Simulation summary

rhombohedral InFe3Ir4O14 in R-3m | PET-OMat-S (machine-learned potential) (remark: not the ground state) | elastic Debye temperature 443.7 K
orthorhombic InGaPAs in P222_1 | PET-OMAD-S (machine-learned potential) | elastic Debye temperature 288.9 K
Ba2ZnNAs in P21/m | DFT (PBEsol) | elastic Debye temperature 234.9 K
orthorhombic MoRu3Al2 in Cmmm | MACE-MPA-0 (machine-learned potential) | elastic Debye temperature 507.1 K